Task: estimate the transition-state theory on r2SCAN+rVV10 result for the reaction AlMe3 → C3H8Al* + H* (by C-H scission, with the H going to the surface's N; AlMe3 = trimethylaluminium) on bare TiN(100) (1.16 nm² cell, gas at 10 Pa) (remark: this method missed its lab check on sticking probabilities; the product can fall back, so it assumes a further step that takes 1 s; the product is barely a minimum; with estimated vibrations).
Answer: log10 of the net rate per site in s⁻¹, ignoring competing reactions (150 °C) -16.9, log10 of the net rate per site in s⁻¹, ignoring competing reactions (250 °C) -13.8, log10 of the net rate per site in s⁻¹, ignoring competing reactions (350 °C) -11.6 and log10 of the net rate per site in s⁻¹, ignoring competing reactions (450 °C) -10.8

Q: What does transition-state theory on rev-vdW-DF2//r2SCAN+rVV10 give for the reaction O-H* + SiMe3Cl → O-SiMe3* + HCl (SiMe3Cl = chlorotrimethylsilane) on a-SiO₂ (4.1 OH/nm²) (surface cell area 1.45 nm², p = 10 Pa) (remark: this method missed its lab check on sticking probabilities; one patch of a glass that a learned potential made; the slab has a lower form)?
A: The log10 of the net rate per site in s⁻¹, ignoring competing reactions (150 °C) is -8.5, the log10 of the net rate per site in s⁻¹, ignoring competing reactions (250 °C) is -7.0, the log10 of the net rate per site in s⁻¹, ignoring competing reactions (350 °C) is -6.0 and the log10 of the net rate per site in s⁻¹, ignoring competing reactions (450 °C) is -5.3.

Task: estimate the transition-state theory on r2SCAN+rVV10 result for the reaction Ru(tmm)(CO)3 → Ru(tmm)(CO)2* + CO* (Ru(tmm)(CO)3 = tricarbonyl(trimethylenemethane)ruthenium) at a full inhibitor layer of bis(dimethylamino)dimethylsilane (bound by SiMe2(NMe2)2 → SiC6H17N2* + ½ H2; 1.9 per nm²), less one molecule per cell, on clean Ru(0001) surface (surface cell area 1.57 nm², p = 10 Pa) (remark: not checked against measurements; from a constrained structure, not a true saddle; the product can fall back, so it assumes a further step that takes 1 s; with estimated vibrations).
Answer: log10 of the net rate per site in s⁻¹, ignoring competing reactions (150 °C) 1.5, log10 of the net rate per site in s⁻¹, ignoring competing reactions (250 °C) 1.2 and log10 of the net rate per site in s⁻¹, ignoring competing reactions (350 °C) 1.0

Task: estimate the transition-state theory on optB88-vdW//r2SCAN+rVV10 result for the reaction Mo(C6H6)2 → Mo(C6H6)* + C6H6 at a full inhibitor layer of acetylacetone (enol) (bound by Hacac + NH2* → C5H7O2* + NH3; 3.4 per nm²), less one molecule per cell, on amorphous Si3N4 with 4.3 NH2 and 4.3 NH per nm² (1.16 nm² cell, gas at 10 Pa) (remark: not checked against measurements; a structure isn't fully relaxed; an unconfirmed saddle; an upper limit; assumes that the by-product leaves freely; its edge-sharing tetrahedra may be unusually reactive; one patch of a glass that a learned potential made; the final products' energy is unknown; the slab has a lower form; with estimated vibrations).
Answer: log10 of the net rate per site in s⁻¹, ignoring competing reactions (150 °C) -17.3, log10 of the net rate per site in s⁻¹, ignoring competing reactions (250 °C) -14.1 and log10 of the net rate per site in s⁻¹, ignoring competing reactions (350 °C) -11.8

Task: estimate the transition-state theory on r2SCAN+rVV10 result for the reaction Hf(NMe2)4 → C8H23HfN4* + H* (by C-H scission; Hf(NMe2)4 = tetrakis(dimethylamido)hafnium) at a full inhibitor layer of acetic acid (bound by AcOH → C2H3O* + O* + ½ H2; 3.9 per nm²), less one molecule per cell, on clean Mo(110) surface (surface cell area 1.54 nm², p = 10 Pa) (remark: not checked against measurements; an unconfirmed saddle; assumes that the H is carried off; with estimated vibrations).
Answer: log10 of the net rate per site in s⁻¹, ignoring competing reactions (150 °C) 4.1, log10 of the net rate per site in s⁻¹, ignoring competing reactions (250 °C) 4.1 and log10 of the net rate per site in s⁻¹, ignoring competing reactions (350 °C) 4.0

Q: What does transition-state theory on HSE06-D3(BJ)//r2SCAN+rVV10 give for the reaction [C4H12NSi]* + Ru(tmm)(CO)3 → [C4H12NSi]Ru(tmm)(CO)2* + CO (Ru(tmm)(CO)3 = tricarbonyl(trimethylenemethane)ruthenium) at a full inhibitor layer of bis(dimethylamino)dimethylsilane (bound by SiMe2(NMe2)2 + H* → SiC4H12N* + C2H7N; 1.8 per nm²) on a-Al₂O₃ (7.2 OH/nm²) (surface cell area 1.11 nm², p = 10 Pa) (remark: not checked against measurements; an unconfirmed saddle; one patch of a glass that a learned potential made; the slab has a lower form; with estimated vibrations)?
A: The log10 of the net rate per site in s⁻¹, ignoring competing reactions (150 °C) is -20.4, the log10 of the net rate per site in s⁻¹, ignoring competing reactions (250 °C) is -16.8 and the log10 of the net rate per site in s⁻¹, ignoring competing reactions (350 °C) is -14.4.

Task: estimate the transition-state theory on r2SCAN+rVV10 result for the reaction [C4H10O3P]H* + Hf(MeCp)2Me(OMe) → [C4H10O3P]Hf(MeCp)2(OMe)* + CH4 (Hf(MeCp)2Me(OMe) = methoxo(methyl)bis(methylcyclopentadienyl)hafnium) at a full inhibitor layer of butylphosphonic acid (bound by BuPO3H2 → PC4H10O3* + ½ H2; 5.4 per nm²), less one molecule per cell, on clean W(110) surface (surface cell area 1.48 nm², p = 10 Pa) (remark: not checked against measurements; a spectator ligand has slipped on or left its metal; the reference layer relaxed to a lower form; with estimated vibrations).
Answer: log10 of the net rate per site in s⁻¹, ignoring competing reactions (150 °C) -15.6, log10 of the net rate per site in s⁻¹, ignoring competing reactions (250 °C) -13.6 and log10 of the net rate per site in s⁻¹, ignoring competing reactions (350 °C) -12.2

Q: What does transition-state theory on rev-vdW-DF2//r2SCAN+rVV10 give for the reaction [C5H7O2]* + Hf(NMe2)4 → NMe2* + [C5H7O2]Hf(NMe2)3* (Hf(NMe2)4 = tetrakis(dimethylamido)hafnium) at a full inhibitor layer of acetylacetone (enol) (bound by Hacac + OH* → C5H7O2* + H2O; 3.3 per nm²) on a-HfO₂ (6.7 OH/nm²) (surface cell area 1.19 nm², p = 10 Pa) (remark: not checked against measurements; a product has no bond to the surface, and might desorb; from a constrained structure, not a true saddle; one patch of a glass that a learned potential made; with estimated vibrations)?
A: The log10 of the net rate per site in s⁻¹, ignoring competing reactions (150 °C) is -26.5, the log10 of the net rate per site in s⁻¹, ignoring competing reactions (250 °C) is -22.7 and the log10 of the net rate per site in s⁻¹, ignoring competing reactions (350 °C) is -20.1.